Simulation summary

Q: What does SevenNet-0+D3(BJ) (machine-learned potential) give for Al4Ga4Te3SeS4 in P3m1 (-3% uniaxial strain along [11-20])?
A: The strain energy per atom is 3.178 meV/atom and the longitudinal stress in uniaxial tension (+) or compression (−) is -1.371 GPa.

Q: What does DFT-r2SCAN give for CaSrAsN in Cmcm?
A: The ΔE_f is -0.90 eV per atom.

Q: What does MS-PBEl give for GaCuAu4 in Cmmm?
A: The ΔE_f is -0.13 eV per atom.

Task: estimate the rVV10 result for C16H6N4O4 in P21.
Answer: softest optical mode frequency at q = 0 (negative if unstable) 26.79 cm^-1